Calculated properties

a-InGaZnO4 with 6.9 OH/nm², reaction O-GaEt2* + H2O → O-GaEt(OH)* + C2H6 (co-reactant's ligand exchange; following O-H* + GaEt3 → O-GaEt2* + C2H6; the grafted Ga is bonded to two O of the surface), in-plane supercell area 1.16 nm²
functional: transition-state theory on ωB97M-V//r²SCAN+rVV10
remark: r2SCAN+rVV10 missed its lab check on barriers; a lower path may exist; one patch of a glass that a learned potential made
log10 of the number of barrier crossings per second per free site from the gas at 1 Torr, 100 °C: -6.5
log10 of the number of barrier crossings per second per free site from the gas at 1 Torr, 200 °C: -4.8
log10 of the number of barrier crossings per second per free site from the gas at 1 Torr, 300 °C: -3.7
log10 of the number of barrier crossings per second per free site from the gas at 1 Torr, 400 °C: -2.9